Sb4Se3Te2S [Cm] by PBE+D3(BJ) -> avg. distance from Te to its 3 NNs 3.015 Å, avg. distance from S to its 3 NNs 2.699 Å
SnGeSb4Te5S3 [Cm] by rev-vdW-DF2 -> avg. distance from Te to its 3 NNs 3.001 Å, avg. distance from S to its 3 NNs 2.771 Å
In4Te3S [Pm] by PBE+D3(BJ) -> avg. distance from Te to its 3 NNs 2.843 Å